Computed values

r²SCAN+D3(BJ) run on ordered Zn₀.₇₅Hg₀.₂₅S (#215) (remark: doubtful: it includes the strain energy of another functional's geometry) finished: mixing enthalpy with respect to F4̄3m HgS and F4̄3m ZnS = 17.33 meV atom⁻¹